DFT results

Formula; Space group; Case; Functional; Hill shear modulus [GPa]; Hill-averaged Young's modulus [GPa]; Elastic stiffness c11 [GPa]; Elastic stiffness c12 [GPa]; Elastic stiffness c13 [GPa]
CuAl3P2Te2; P-4m2; -; r²SCAN; 36.22; 93.06; 131.0; 32.30; 54.83
ordered Mg0.5Cd0.5S; P-4m2; with the lattice vectors of MgCdSe2; r²SCAN; 20.59; 50.79; 64.02; 8.97; 22.85